Simulation summary

1. Nd2HfS5 [Pnma, No. 62]: r2SCAN effective hole mass along the crystallographic c axis 0.46 m₀, hole effective mass along the b axis 0.69 m₀, hole eff. mass (a direction) 1.1 m₀
2. Ba4Sn3O10 [Cmce]: r2SCAN hole effective mass along the b axis 3.0 m₀, hole eff. mass (a direction) 5.5 m₀, effective hole mass along the crystallographic c axis 7.9 m₀
3. Pb2Bi2Se5 [P-3m1, No. 164]: r2SCAN+rVV10 mh (∥ ab) 0.29 m₀, effective hole mass along the crystallographic c axis 0.69 m₀
4. Rb2CuGeCl5 [Cmc21, No. 36]: r2SCAN+rVV10 hole eff. mass (a direction) 1.0 m₀, effective hole mass along the crystallographic c axis 7.2 m₀
5. CsKSnS3 [C2/m, No. 12]: r2SCAN+rVV10 hole effective mass along the b axis 1.0 m₀, mh at 9° to the (001) plane normal 4.8 m₀, hole band mass in a direction inclined at 9° to [100] 31 m₀
6. LiMoBr6 [C2/m, No. 12]: r2SCAN+U+rVV10 hole mass mh at 9 degrees from [10−1] 2.0 m₀, hole effective mass along the b axis 3.3 m₀, hole mass mh at 8 degrees from [101] 3.8 m₀
7. Ag2CdGeTe3Se [Cm]: r2SCAN+rVV10 hole effective mass mh* at 16° from the (100) normal 0.20 m₀, effective mass of holes at 16° to the c-axis 0.78 m₀, hole effective mass along the b axis 1.8 m₀
8. SrCa2MgBr8 [P2/m]: r2SCAN+rVV10 hole mass mh at 10 degrees from [101] 1.8 m₀, hole mass mh at 13 degrees from [10−1] 5.3 m₀, hole effective mass along the b axis 7.8 m₀
9. Mg3Ge2O5(OH)4 [P31m, No. 157]: r2SCAN+rVV10 mh (∥ ab) 3.0 m₀
10. CuInHfTe3 [Cmcm, No. 63]: r2SCAN+rVV10 hole eff. mass (a direction) 0.14 m₀, effective hole mass along the crystallographic c axis 0.47 m₀, hole effective mass along the b axis 1.2 m₀
11. Ca2In2S5 [P-3m1, No. 164]: r2SCAN+rVV10 mh (∥ ab) 0.90 m₀
12. Si [Imma, No. 74]: r2SCAN effective hole mass along the crystallographic c axis 0.33 m₀, hole effective mass along the b axis 0.38 m₀, hole eff. mass (a direction) 0.49 m₀; vs observed: Si (phase not stated): hole mass = 0.16 m_e (lowest hole mass), hole mass = 0.16 m_e (smallest effective mass)
13. K3LiP2O7 [C2221]: r2SCAN effective hole mass along the crystallographic c axis 6.8 m₀, hole effective mass along the b axis 25 m₀, hole eff. mass (a direction) 28 m₀
14. K2ZnGeS4 [I-4]: r2SCAN+rVV10 mh (∥ ab) 1.4 m₀, effective hole mass along the crystallographic c axis 0.66 m₀
15. Fe3Te2Se [Cmm2, No. 35]: r2SCAN+rVV10 hole effective mass along the b axis 0.73 m₀, hole eff. mass (a direction) 1.1 m₀
16. BaLu2Si3O10 [P21/m, No. 11]: r2SCAN hole mass mh at 12 degrees from [10−1] 7.4 m₀, hole effective mass along the b axis 8.2 m₀, hole mass mh at 2 degrees from [101] 13 m₀